Calculated properties

PBEsol predicts that the (11-20) surface of LaIrAl2 (R3m) (6.5 Å film) has an E_vac − E_F of 3.8 eV.

r²SCAN gives the (10-10) surface plane of ScZrIn (P6_3/mmc) (17.3 Å thin film) (remark: doubtful: the cells may differ in a second way, such as a distortion that only some of them made, so their differences needn't come from the stated change) a surface energy per unit area of 1.4 J m-2.

r²SCAN predicts that a neutral zirconium vacancy defect (Vac_Zr) (13-fold site) in MgZr2Pt (P4mm) (32-atom simulation cell) has a density of states within about 0.4 eV of the Fermi energy of 0.601 states/eV per atom.

PBEsol gives Mg2Ir5ZnB2 (P4/mbm) (remark: doubtful) a density of states within about 0.4 eV of the Fermi energy of 0.387 states/eV per atom.